DFT results

Calculations on Ni2InSb (P-6m2) with r²SCAN+rVV10 yield a formation enthalpy of -0.21 eV per atom. With r2SCAN meta-GGA, we obtain for BaHf6N9 (R-3) an E_hull (compound itself excluded from the hull) of 81 meV per atom and a Fermi-level density of states of 0.36 per eV per atom. With r2SCAN meta-GGA, we obtain for a (100)-oriented Ta2V3S8 surface (C2/m) a specific surface energy of 0.71 J m-2. With r²SCAN+rVV10, we obtain for Hg2ZnMnTe4 (I-42m) a volumetric mass density of 6.68 g/cm^3, an E_hull (compound itself excluded from the hull) of 16 meV per atom and an energy of cohesion of 2.40 eV per atom. With r2SCAN meta-GGA, we obtain for the (0001) surface of Sc3HfHgB7 (P-3m1) a specific surface energy of 0.70 J m-2. With HSE06 hybrid DFT, we obtain for CsAlO(TeO3) (Cmc2_1) a calculated smallest direct band-gap energy Eg,dir of 4.91 eV and a calculated band gap including spin-orbit coupling of 4.88 eV. Calculations on a (110)-oriented Sr16Bi8Sc6InRhO48 surface (P-1) with r2SCAN meta-GGA (remark: may be polar) yield a specific surface energy of 1.18 J m-2. Calculations on Ga2Ti3O8 (R-3m) with r2SCAN meta-GGA (remark: the magnetic order is undecided) yield a magnetic moment of 0.08 μB per atom. With the study of a defect (r²SCAN+rVV10, against HSE06's band edges), we obtain for a Cs atom occupying a Ba lattice site in Ba2MgH6 (R-3m) a dopant formation energy at mid-gap of 1.41 eV. With r2SCAN meta-GGA, we obtain for SiN (Pbca) a shear modulus G of 107 GPa and a Young's modulus of elasticity of 266 GPa. With r2SCAN meta-GGA, we obtain for CoSb2 (P2_12_12) a magnetic moment of 0.00 μB per atom. With r2SCAN meta-GGA, we obtain for AlPS4 (P2_1/c) a r2SCAN electronic dielectric constant of 4.04. With r²SCAN+rVV10, we obtain for LiMgCd3Zn3InS9 (Pm) a shear modulus G of 18 GPa and a Young's modulus of elasticity of 48 GPa. With a learned potential, harmonic, on a structure that the potential relaxed and DFT didn't, we obtain for GdIn3Ga8F36 (P321) (element: Gd) a lowest zone-center optical phonon frequency (MLIP, imaginary shown as negative) of 66 cm⁻¹, a ML-potential frequency of the top Gamma-point phonon excluding the LO shift of 677 cm⁻¹, a minimum phonon frequency over cell-doubling q-points with a machine-learned interatomic potential (negative values denote imaginary frequencies) of 43 cm⁻¹, a largest imaginary phonon frequency from a machine-learning potential (given as negative, 0 if none) of 0 cm⁻¹, a highest phonon wavenumber calculated with a machine-learning force field of 678 cm⁻¹ and a MLIP-predicted mean phonon wavenumber of 304 cm⁻¹. Calculations on Mg4Pd7Bi (P4/nmm) with GGA-PBEsol yield a formation enthalpy of -0.51 eV per atom. Calculations on Sc2MnAl3 (R-3m) with r2SCAN meta-GGA yield a mean formation energy of a set of vacancies of 2.01 eV.